DFT results

| Compound | System | Method | Remark | O 1s binding energy shift without final-state effects, relative to the O average in the defect-free film [eV] | O 1s BE shift (initial state only, same atom, defective minus pristine) [eV] |
|---|---|---|---|---|---|
| amorphous InGaZnO4 of low density (5.53 g/cm³) | O atom (bonded to 2 In, 1 Ga and 1 Zn; 3.25 Å from the defect) at an O vacancy (charge 0; the missing O was bonded to 2 In and 1 Ga; nearest metals Ga at 1.2 Å, In at 1.8 Å, In at 2.6 Å, Ga at 3.3 Å and Zn at 3.6 Å) | r²SCAN | not checked against measurements; a learned potential made the glass; with the core hole its sign may differ | 0.18 | -0.31 |